Calculated properties

| formula | space group | method | result |
|---|---|---|---|
| BaIn2Sb2 | P6_3/mmc | r2SCAN+rVV10 | elastic constant (C11) 71.4 GPa; elastic constant (C12) 25.7 GPa; elastic constant (C13) 25.4 GPa; elastic constant (C33) 66.2 GPa; elastic constant (C44) 24.3 GPa |
| Ca4TiSn3Si4O20 | P-1 | r2SCAN meta-GGA | elastic constant (C11) 184 GPa; elastic constant (C12) 78.9 GPa; elastic constant (C13) 68.1 GPa; elastic constant (C22) 225 GPa; elastic constant (C23) 128 GPa; elastic constant (C33) 244 GPa |
| ordered Mg0.2Zn0.8S | P3m1 | r2SCAN meta-GGA | elastic constant (C11) 118 GPa; elastic constant (C12) 55.8 GPa; elastic constant (C13) 44.2 GPa; elastic constant (C33) 139 GPa; elastic constant (C44) 25.0 GPa; elastic constant (C14) -0.4 GPa |
| AsBa5Ga2 | I4/mcm | r2SCAN meta-GGA | elastic constant (C11) 43.3 GPa; elastic constant (C12) 16.9 GPa; elastic constant (C13) 17.4 GPa; elastic constant (C33) 31.3 GPa; elastic constant (C44) 13.9 GPa; elastic constant (C66) 17.6 GPa |
| Ho2NiB4O10 | P21/c | r2SCAN+U | elastic constant (C11) 384 GPa; elastic constant (C12) 125 GPa; elastic constant (C13) 124 GPa; elastic constant (C22) 355 GPa; elastic constant (C23) 136 GPa; elastic constant (C33) 431 GPa |
| Tl2PdCl4 | P4/mmm | r2SCAN+rVV10 | elastic constant (C11) 33.5 GPa; elastic constant (C12) 7.6 GPa; elastic constant (C13) 16.2 GPa; elastic constant (C33) 29.3 GPa; elastic constant (C44) 10.5 GPa; elastic constant (C66) 8.4 GPa |
| tetragonal BiOBr | P4/nmm | r2SCAN+rVV10 | elastic constant (C11) 126 GPa; elastic constant (C12) 61.4 GPa; elastic constant (C13) 24.8 GPa; elastic constant (C33) 31.7 GPa; elastic constant (C44) 21.5 GPa; elastic constant (C66) 58.2 GPa |
| Cu3Ga2Hf2Ni | P3m1 | r2SCAN meta-GGA | elastic constant (C11) 257 GPa; elastic constant (C12) 117 GPa; elastic constant (C13) 92.6 GPa; elastic constant (C33) 267 GPa; elastic constant (C44) 72.7 GPa; elastic constant (C14) 12.7 GPa |
| Sr4GaAs4 | P42/nmc | r2SCAN+rVV10 | elastic constant (C11) 75.3 GPa; elastic constant (C12) 42.6 GPa; elastic constant (C13) 25.4 GPa; elastic constant (C33) 83.7 GPa; elastic constant (C44) 20.4 GPa; elastic constant (C66) 36.9 GPa |
| Mn3NiO16P4 | Pm | r2SCAN+U | elastic constant (C11) 142 GPa; elastic constant (C12) 12.5 GPa; elastic constant (C13) 45.2 GPa; elastic constant (C22) 166 GPa; elastic constant (C23) 4.8 GPa; elastic constant (C33) 168 GPa |
| CaIrMg | Pnma | r2SCAN meta-GGA | elastic constant (C44) 48.6 GPa; elastic constant (C55) 34.0 GPa; elastic constant (C66) 44.6 GPa |
| ordered Ba0.5Sr1.5Ir | C2/m | r2SCAN+rVV10 | elastic constant (C44) 12.5 GPa; elastic constant (C55) 8.1 GPa; elastic constant (C66) 4.9 GPa; elastic constant (C15) 4.2 GPa; elastic constant (C25) -4.1 GPa; elastic constant (C35) 4.1 GPa |